formula  space group  functional  average electron effective mass [m_0]
Al2SbAs  P-4m2  r2SCAN+rVV10  0.22
Cm$_{2}$GeBr$_{2}$  P-3m1  r2SCAN+rVV10  0.37